When the (010) surface plane of monoclinic InScAl2O6 (space group P2_1/c) (film thickness 7.7 Å) is calculated with PBE0, the electron affinity is 3.48 eV.